First-principles data

DD-RSH-CAM predicts that Gd on Hf's site in HfO2 (P42/nmc) has a displacement of Gd from the lattice site in charge state +1 of 0.11 angstrom. RPBE gives a single tin atom on the (111) face of platinum (remark: the same calculation in r2SCAN+rVV10 missed its lab check on metal adatoms) an Ead, free-atom reference (negative for exothermic adsorption) of -4.514 eV. rev-vdW-DF2 gives the dissociation of adsorbed O3 into adsorbed O2 and O on Cl-precovered Ru(0001) (5.9 Cl atoms per nm²) (slab cell with a surface area of 1.02 nm²) (remark: this method missed its lab check on clean surfaces' barriers; no saddle, as the path falls straight to the products; the top lies below the separated reactants or products) a height of the proposed path's energy maximum above the individually adsorbed products of 2.76 eV and a highest energy on the proposed pathway, relative to the vapour-phase reactant of -2.91 eV. r2SCAN ΔSCF on r2SCAN+rVV10 geometries gives a Ta atom (in a molecule with no bond to the surface; bonded to 5 N) of intact adsorbed Ta(NMe2)5 on Si(100)-(2×1), with one H on each dimer atom (coverage 0.85 per nm²) (remark: its lab check passed, but had no case like this; its calibration, in a metal, may not carry over; less sure for a transition metal in a compound) a Ta 4f7/2 BE (vs. E_vac of the adsorbate-free surface, one-point calibration to experiment) of 28.69 eV. r2SCAN+rVV10 predicts that the band of the Si-O stretch of O bonded to Al and Si (mixed with the Al-O stretch of O bonded to Al and Si; one mode per cell) at the reacting site after the step O-SiMe3* + AlCl3 → O-AlCl2* + SiMe3Cl (earlier: SiMe3(NMe2) binds at O-H and loses NMe2 as HNMe2) on α-cristobalite SiO2(101) slab bearing 4.9 single silanols (≡Si-OH) per square nanometer of surface (1.6 nm² per periodic cell) (remark: the product may have lower forms) has a mean bond length ⟨r⟩ of the stretching bonds of 1.598 angstrom, a Cartesian harmonic force constant k coupling the two atoms along their bond of 29.4 eV/Å² and a contribution of the assigned motion to the band of 57 %. rev-vdW-DF2 gives C2H5* on hfac-precovered Rh(111) (1.3 hfac/nm²) (1.57 nm² cell, hfac: hexafluoroacetylacetonate) a shortest interfacial C–Rh bond, adsorbate C to surface Rh of 2.10 angstrom, a r_max(C–H), adsorbate-internal bonds of 1.11 angstrom and an internal C-C bond length of the adsorbate of 1.51 angstrom. HSE06 on r2SCAN geometries predicts that an O atom (bonded to 2 Ga and 1 Zn; 3.25 Å from the defect) at interstitial H (charge -1; as a hydroxyl; nearest metals Ga at 2.3 Å, Ga at 2.4 Å, Ga at 2.4 Å, Zn at 2.7 Å and Ga at 3.1 Å) in amorphous Ga-Zn oxide (Ga:Zn = 5:1) (remark: such values missed their lab check; a learned potential made the glass; metals trap two of the electrons; includes a lasting rearrangement of the glass) has a nuclear quadrupole coupling constant C_Q of ¹⁷O of 5.63 MHz. rev-vdW-DF2 predicts that an ordered monolayer of the amine C10H6F17N (R-NH2 → RNH2*, R = 1H,1H,2H,2H-perfluorodecyl) on bare tetragonal SrTiO3(001), TiO2-ended (1.65 molecules per nm², 1 per cell) has a gauche defect count of the molecular tails of 1 per cell, an average number of bonds anchoring the adsorbate to the surface of 1 per molecule and a N(molecule)–Ti(surface) bond length of 2.24 angstrom. PBEsol on HSE06 geometries gives the complex formed by a Li dopant on a Ga site and a Si dopant on a Ga site in β-Ga2O3 (No. 12) (charge +1, spin 1, on the Ga site with 4 O at a mean 1.84 Å and the Ga site with 4 O at a mean 1.84 Å, about C1 symmetry, nucleus: Ga with 4 O at 1.82 to 1.90 Å, 3.52 Å from the atom with the most spin) (remark: the isotropic part lacks core polarization) a Fermi contact term for ⁶⁹Ga of -36.3 MHz and a b(⁶⁹Ga) (axial hf term, A∥ = a + 2b) of 0.72 MHz. harmonic transition-state theory on r2SCAN+rVV10//rev-vdW-DF2 predicts that the surface reaction CFO_ads → CO_ads + F_ads on single-crystal Ir(100) (remark: the same calculation in rev-vdW-DF2 missed its lab check on barriers) has a log10 of the forward rate constant in s⁻¹ at 200 °C of 8.2, a log10 of the forward rate constant in s⁻¹ at 300 °C of 9.1, a log10 of the forward rate constant in s⁻¹ at 400 °C of 9.7 and a 300 °C reverse rate constant per site at unit coverages, log10(k/s⁻¹) of 0.4. transition-state theory on RPBE//r2SCAN+rVV10 gives the reaction GaCH3(g) + H* → GaH(CH3)* (insertion in a surface bond) at a surface Ge atom on H-covered Ge(001)-2×1 (2.56 nm² cell) (remark: not checked against measurements; a lower path may exist) a log10 of the number of barrier crossings per second per free site from the gas at 1 Torr, 300 °C of -2.7, a log10 of the number of barrier crossings per second per free site from the gas at 1 Torr, 400 °C of -1.9 and a log10 of the number of barrier crossings per second per free site from the gas at 1 Torr, 500 °C of -1.3. HSE06 on r2SCAN+rVV10 geometries gives a free-standing (100) slab of nonpolar orthorhombic (Pbcn) ZrO2 with 6 cation layers (hkl for a 5.0 × 5.6 × 5.2 Å cell, adsorbate-free, in-plane cell optimized, areas quoted as cleaved) (remark: not checked against measurements; the Pbcn crystal isn't quite a minimum; the film left that phase as it relaxed, and what it became depends on the search; the k-mesh can miss a band edge) an ionization energy averaged over both surfaces of 8.27 eV and an electron affinity E_vac − EC (avg. of both sides) of 3.26 eV. r2SCAN+rVV10 on r2SCAN geometries predicts that (01-12) cleavage through a layer of interstitial H in rhombohedral lithium tantalum oxide LiTaO3 (No. 161) (LiNbO3 type, 7.12 H nm⁻² or 2 per 2D primitive cell, neutral, cut at 1.03 Å plane spacing, Li/O terminations) (remark: not checked against measurements; may depend on the slab's thickness) has a change in relaxed cleavage energy per hydrogen atom (energy of segregation from the crystal to the cleaved surface, negative means embrittlement) of -1.17 eV, a relative change in relaxed cleavage energy compared with the pristine crystal of -51.7 % and a relaxed cleavage energy (sum over both faces) of 1.249 J m-2. one-shot HSE06 on r2SCAN+rVV10 orbitals and geometries gives the 6-cation-layer unsupported (101) slab of anatase TiO2 (space group I41/amd) (2×1 cell, bare, 2 Gd on Ti sites and 1 O vacancy per 39 Å² cell, dopants in the middle layers) (remark: not checked against measurements; the k-mesh can miss a band edge; 4f levels left out) a higher of the two faces' vacuum levels minus the valence band edge energy of 8.40 eV and an E_vac − E_VBM at the surface with the lower E_vac of 8.14 eV. GGA-PBEsol gives layered hexagonal phase of GaN containing calcium at 33.3% and niobium at 16.7% of the cation sites, constrained to stay flat (0 GPa, Ga24Ca16Nb8N48 quasirandom supercell, single configuration) (remark: not checked against measurements) a lattice constant a of 3.676 angstrom and a c-axis length of 4.498 angstrom. r²SCAN gives an O atom (bonded to 1 In, 1 Ga and 2 Zn; 3.21 Å from the defect) at an O vacancy holding one H (charge +1; as H on metal; the missing O was bonded to 1 In, 1 Ga and 1 Zn; nearest metals Ga at 1.9 Å, Zn at 1.9 Å, In at 2.2 Å, Ga at 3.5 Å and Ga at 3.5 Å) in amorphous InGaZnO4 quenched at 3 K/ps (remark: not checked against measurements; a learned potential made the glass; without the cell's charged background, about 0.2 eV higher per unit of positive charge; with the core hole its sign may differ) an initial-state contribution to the O 1s binding energy shift from the average over O atoms in the defect-free film of -0.13 eV and a ΔEB(O 1s, initial state) with respect to the same site in the defect-free cell of 0.14 eV.